Calculated properties

cesium mercury manganese sulfide (Cs2Hg2MnS4) (#82) | GGA-PBE | ρ: 4.17 g/cm³ | E_hull (compound itself excluded from the hull): 80 meV per atom | cohesive energy Ec: 2.63 eV/atom
KLuP2S6 (P312) | r2SCAN, harmonic | r2SCAN wavenumber of the lowest Γ-point optical phonon (negative when imaginary): 52 cm^-1 | r2SCAN frequency of the highest-lying Γ phonon before the LO-TO correction: 571 cm^-1 | r2SCAN frequency of the softest cell-doubling mode (imaginary shown as negative): 24 cm^-1 | r2SCAN imaginary soft-mode frequency (most negative value, 0 if none): 0 cm^-1 | r²SCAN maximum phonon frequency ω_max: 610 cm^-1 | average phonon frequency (r2SCAN): 244 cm^-1
MoTe4Br (#2) | rev-vdW-DF2 | ρ: 6.28 g/cm³ | E_hull (compound itself excluded from the hull): -5 meV per atom
samarium osmium silicide (SmOsSi3) (#107) | GGA-PBE | shear modulus of elasticity: 62 GPa | modulus of elasticity: 159 GPa